DFT results

Within BEEF-vdW on rev-vdW-DF2 geometries, an ordered monolayer of the alcohol C4H10O (R-OH → RO* + ½ H2, R = butyl) on clean aluminum (111) surface (4.15 molecules per nm², 2 per cell) (remark: this kind of calculation missed its lab check; such changes were mostly too negative; a thicker slab binds a little more weakly) is found to have a work-function modification Δϕ due to the coating of -1.79 eV.

An ordered monolayer of the sulfonic acid C18H38O3S (R-SO3H → RSO3* + ½ H2, R = octadecyl) on clean platinum (111) surface (3.75 molecules per nm², 1 per cell) was studied in r2SCAN+rVV10 on rev-vdW-DF2 geometries (remark: this kind of calculation missed its lab check; such changes were mostly too negative), where its work-function modification Δϕ due to the coating equals -0.17 eV.

An ordered monolayer of the carboxylic acid C13H26O2 (R-COOH → RCOO* + ½ H2, R = dodecyl) on clean niobium (110) surface (4.34 molecules per nm², 1 per cell) was studied in BEEF-vdW on rev-vdW-DF2 geometries (remark: this kind of calculation missed its lab check; such changes were mostly too negative; a carboxylate has bent over, and binds through its carbon too), where its work-function modification Δϕ due to the coating equals -1.08 eV.

Within rev-vdW-DF2, an ordered monolayer of the alcohol C8H18O (R-OH → RO* + H*, R = octyl, H* on a surface anion) on clean (10-10) facet of AlN (2.59 molecules per nm², 2 per cell) (remark: this kind of calculation missed its lab check; such changes were mostly too negative) is found to have a work function shift relative to the uncoated surface, from the vacuum potential step in the absence of band bending of -0.36 eV.

Within r2SCAN+rVV10 on rev-vdW-DF2 geometries, an ordered monolayer of the carboxylic acid C12H22O2 (R-COOH → RCOO* + H*, R = undec-10-enyl, H* on a surface anion) on Al2O3(0001) (α phase, clean surface) (3.41 molecules per nm², 2 per cell) (remark: this kind of calculation missed its lab check; such changes were mostly too negative) is found to have a work function shift relative to the uncoated surface, from the vacuum potential step in the absence of band bending of -0.60 eV.

An ordered monolayer of the carboxylic acid C9H18O2 (R-COOH → RCOO* + ½ H2, R = octyl) on clean iridium (111) surface (5.24 molecules per nm², 1 per cell) was studied in r2SCAN+rVV10 on rev-vdW-DF2 geometries (remark: this kind of calculation missed its lab check; such changes were mostly too negative), where its work-function modification Δϕ due to the coating equals -2.27 eV.

An ordered monolayer of the amine C8H19N (R-NH2 → RNH2*, R = octyl) on clean silver (111) surface (4.63 molecules per nm², 1 per cell) was studied in rev-vdW-DF2 (remark: this kind of calculation missed its lab check; such changes were mostly too negative), where its work-function modification Δϕ due to the coating equals -2.45 eV.

Within r2SCAN+rVV10 on rev-vdW-DF2 geometries, an ordered monolayer of the sulfonic acid C6H6O3S (R-SO3H → RSO3* + H*, R = phenyl, H* on a surface anion) on uncoated rutile-phase SnO2(110) (2.33 molecules per nm², 1 per cell) (remark: this kind of calculation missed its lab check; sensitive to the slab's thickness; such changes were mostly too negative) is found to have a work function shift relative to the uncoated surface, from the vacuum potential step in the absence of band bending of -1.46 eV.

An ordered monolayer of the carboxylic acid C7H6O2 (R-COOH → RCOO* + H*, R = phenyl, H* on a surface anion) on uncoated rutile-phase TiO2(110) (3.49 molecules per nm², 2 per cell) was studied in BEEF-vdW on rev-vdW-DF2 geometries (remark: this kind of calculation missed its lab check; sensitive to the slab's thickness; such changes were mostly too negative), where its work function shift relative to the uncoated surface, from the vacuum potential step in the absence of band bending equals -1.60 eV.

Within r2SCAN+rVV10 on rev-vdW-DF2 geometries, an ordered monolayer of the thiol C12H23F3S (R-SH → RS* + ½ H2, R = 12,12,12-trifluorododecyl) on clean (100) facet of TiN (3.2 molecules per nm², 2 per cell) (remark: this kind of calculation missed its lab check; such changes were mostly too negative) is found to have a work-function modification Δϕ due to the coating of 2.23 eV.

An ordered monolayer of the amine C12H27N (R-NH2 → RNH2*, R = dodecyl) on bare β-Ga2O3(010) (2.91 molecules per nm², 2 per cell) was studied in BEEF-vdW on rev-vdW-DF2 geometries (remark: this kind of calculation missed its lab check; such changes were mostly too negative; includes a rearrangement of the surface), where its work function shift relative to the uncoated surface, from the vacuum potential step in the absence of band bending equals -1.86 eV.

An ordered monolayer of the carboxylic acid C13H23F3O2 (R-COOH → RCOO* + ½ H2, R = 12,12,12-trifluorododecyl) on clean rhodium (111) surface (4.6 molecules per nm², 2 per cell) was studied in rev-vdW-DF2 (remark: this kind of calculation missed its lab check; such changes were mostly too negative), where its work-function modification Δϕ due to the coating equals 0.05 eV.

Within r2SCAN+rVV10 on rev-vdW-DF2 geometries, an ordered monolayer of the phosphonic acid C18H39O3P (R-PO(OH)2 → RPO3* + H2, R = octadecyl) on clean (110) facet of NiAl (3.46 molecules per nm², 2 per cell) (remark: this kind of calculation missed its lab check; such changes were mostly too negative; the molecules pull a cation off the surface, and may etch it) is found to have a work-function modification Δϕ due to the coating of -1.81 eV.

Within optB88-vdW on rev-vdW-DF2 geometries, an ordered monolayer of the phosphonic acid C12H27O3P (R-PO(OH)2 → RPO3H* + ½ H2, R = dodecyl) on clean (100) facet of ZrN (4.77 molecules per nm², 1 per cell) (remark: this kind of calculation missed its lab check; such changes were mostly too negative; noisy by about 0.05 eV) is found to have a work-function modification Δϕ due to the coating of 0.22 eV.

An ordered monolayer of the sulfonic acid C18H38O3S (R-SO3H → RSO3* + H*, R = octadecyl, H* on a surface anion) on clean (10-10) facet of GaN (4.06 molecules per nm², 2 per cell) was studied in BEEF-vdW on rev-vdW-DF2 geometries (remark: this kind of calculation missed its lab check; such changes were mostly too negative), where its work function shift relative to the uncoated surface, from the vacuum potential step in the absence of band bending equals 0.03 eV.